DFT results

Within rev-vdW-DF2, the reaction Pt(CH2CHCH2)2* + H* → Pt(CH2CHCH2)* + CH3CHCH2* on Si-terminated PtSi(011) (axes b < a < c) precovered with 2.5 H per nm² (1.58 nm² surface supercell) (remark: the barrier may be too low, as DFT didn't follow the whole path; DFT didn't follow the whole path) is found to have a r(Pt···C) of the scissile bond in the transition structure of 2.30 Å, a carbon-hydrogen distance in the activated complex (bond being formed) of 1.51 Å, an abs(ν_imag) at the TS, rigid slab of 1303 cm⁻¹, a total net Bader charge of the adsorbed species in the TS geometry of -1.72 e and a zero-point energy correction to the forward activation energy of -0.11 eV.